compound & symmetry & case & measured & theory & result \\
\hline
cubic antiperovskite Mg3NSb & - & - & - & r2SCAN meta-GGA & density 4.23 g/cm³; energy above competing phases -37 meV/atom; cohesive energy 3.25 eV/atom \\
Cu5FO4 & Pma2 & - & - & r2SCAN meta-GGA & density 6.04 g/cm³; energy above competing phases 39 meV/atom; cohesive energy 4.03 eV/atom; states at Fermi level 0.05 per eV per atom \\
AlZr2Se6 & P21/m & - & - & r2SCAN+rVV10 & density 4.70 g/cm³; energy above competing phases 33 meV/atom; cohesive energy 4.85 eV/atom \\
AlNbTi4 & P21/m & - & - & r2SCAN meta-GGA & density 5.05 g/cm³; cohesive energy 4.96 eV/atom; states at Fermi level 0.899 per eV per atom \\
Cu2Mo2S5 & C2/m & - & - & r2SCAN+rVV10 & density 5.33 g/cm³; energy above competing phases 295 meV/atom; cohesive energy 4.40 eV/atom; states at Fermi level 0.41 per eV per atom \\
Ir2O7Si & P2221 & - & - & r2SCAN+rVV10 & density 7.78 g/cm³; cohesive energy 5.44 eV/atom; states at Fermi level 0.376 per eV per atom \\
C4Cr3Cu3Ga4SiV9 & R3 & - & - & r2SCAN meta-GGA & density 6.95 g/cm³; cohesive energy 4.95 eV/atom; states at Fermi level 0.369 per eV per atom \\
Sc3TiMnP5 & P63/mmc & - & - & r2SCAN+rVV10 & density 3.76 g/cm³; energy above competing phases 57 meV/atom; cohesive energy 5.23 eV/atom; states at Fermi level 0.31 per eV per atom \\
Nb2O5Ta & P-1 & - & - & r2SCAN meta-GGA & density 7.18 g/cm³; energy above competing phases 7 meV/atom; cohesive energy 7.10 eV/atom \\
sulfur monoxide (SO) & P-1 & - & - & r2SCAN+rVV10 & density 2.03 g/cm³; energy above competing phases 10 meV/atom; cohesive energy 3.75 eV/atom \\
filled skutterudite Fe4Sb12Tl & - & - & - & r2SCAN meta-GGA & density 7.90 g/cm³; energy above competing phases 42 meV/atom; cohesive energy 2.98 eV/atom; states at Fermi level 0.23 per eV per atom \\
CoSi2Sn & Pmmn & - & - & r2SCAN meta-GGA & density 6.01 g/cm³; energy above competing phases 84 meV/atom; cohesive energy 4.55 eV/atom; states at Fermi level 0.38 per eV per atom \\
Al2BN3 & Pm & - & - & r2SCAN meta-GGA & density 2.97 g/cm³; energy above competing phases 267 meV/atom; cohesive energy 5.90 eV/atom \\
AsFe5N4 & I-4 & - & - & r2SCAN+rVV10 & density 5.72 g/cm³; energy above competing phases 103 meV/atom; cohesive energy 4.76 eV/atom; states at Fermi level 0.49 per eV per atom \\
CoMnO2 & Pmn21 & - & - & r2SCAN meta-GGA & density 4.75 g/cm³; energy above competing phases 156 meV/atom; cohesive energy 4.87 eV/atom \\
MoN & P-43m & - & MoN (phase not stated): density 9180 kg/m³ & r2SCAN meta-GGA & density 8.99 g/cm³; cohesive energy 5.55 eV/atom; states at Fermi level 0.291 per eV per atom \\
hexagonal palladium silicide & - & - & density 9.589 g/cm³ (Fe2P type, X-ray density) & r2SCAN meta-GGA & density 9.45 g/cm³; energy above competing phases -102 meV/atom; cohesive energy 4.97 eV/atom; states at Fermi level 0.19 per eV per atom \\
AlB15CMg & P21/c & NSP calculation & - & r2SCAN meta-GGA & density 2.68 g/cm³; cohesive energy 5.93 eV/atom \\
Hf3Te5 & C2/m & - & - & r2SCAN+rVV10 & density 8.47 g/cm³; energy above competing phases -2 meV/atom; cohesive energy 5.02 eV/atom; states at Fermi level 0.36 per eV per atom \\
Cl3LiSTi & P-31m & - & - & rev-vdW-DF2 & density 2.63 g/cm³; energy above competing phases 7 meV/atom \\
Ge3N5Sc & P21/m & - & - & r2SCAN meta-GGA & density 4.83 g/cm³; energy above competing phases 53 meV/atom; cohesive energy 4.96 eV/atom \\
AlN5Ni2Zr2 & Cm & - & - & r2SCAN meta-GGA & density 5.93 g/cm³; energy above competing phases 163 meV/atom; cohesive energy 5.83 eV/atom \\
MnIrSi & P-62m & - & - & r2SCAN meta-GGA & density 10.85 g/cm³; energy above competing phases 36 meV/atom; cohesive energy 5.69 eV/atom; states at Fermi level 0.25 per eV per atom \\
Al4Co2Ni & I4/mmm & - & - & r2SCAN meta-GGA & density 5.20 g/cm³; energy above competing phases 96 meV/atom; cohesive energy 4.52 eV/atom; states at Fermi level 0.43 per eV per atom \\